First-principles data

## clean copper (111) versus OH-terminated amorphous SiO2 (4.1 OH/nm²), initial uptake of MoCl5 after the inhibitor butylphosphonic acid (100 Pa; a layer with a one-molecule gap in each cell wherever it stays), under 10 Pa of precursor
transition-state theory on rev-vdW-DF2//r2SCAN+rVV10 (no better than guessing on published processes) results
remark: this method missed its lab check on sticking probabilities; first steps on ideal surfaces, not a film's selectivity; one patch of a glass that a learned potential made; the limits are for a further step that takes 1 s or no time; the slab has a lower form; this approach missed its lab check on selectivity; uptake on Cu(111) is rough
lower bound on log10(r_uptake on Cu(111) / r_uptake on SiO2) at 250 °C: -11.5
lower bound on log10(r_uptake on Cu(111) / r_uptake on SiO2) at 400 °C: -12.5
upper bound on log10 of the uptake-rate ratio, Cu(111) to SiO2, at 250 °C: -8.8
upper bound on log10 of the uptake-rate ratio, Cu(111) to SiO2, at 400 °C: -7.5